{"compound": "ScPdAg", "space_group": "I4mm, no. 107", "method": "PBEsol", "DOS near E_F (about ±0.2 eV) [states/eV per atom]": 0.614, "Fermi-surface average of v_F [10⁵ m/s]": 4.152, "polycrystalline shear modulus in the Voigt-Reuss-Hill approximation [GPa]": 37.12, "Hill-averaged Young's modulus [GPa]": 100.9, "C11 [GPa]": 139.4, "C12 [GPa]": 122.3}
{"compound": "CaPdCuGa2(100) surface", "space_group": "I-4m2, no. 119", "system": "film thickness 6.4 Å", "method": "r²SCAN", "remark": "doubtful", "DOS near E_F (about ±0.2 eV) [states/eV per atom]": 0.470}
{"compound": "CeNiSb2", "space_group": "P4/nmm", "system": "(101) surface, 11.8 Å film", "method": "HSE06", "DOS near E_F (about ±0.2 eV) [states/eV per atom]": 0.606}
{"compound": "IrCo5", "space_group": "Cm, no. 8", "method": "r²SCAN", "DOS near E_F (about ±0.2 eV) [states/eV per atom]": 0.820, "spin polarisation near the Fermi level [%]": -47.84, "max. atomic spin moment m_s [μ_B]": 1.878}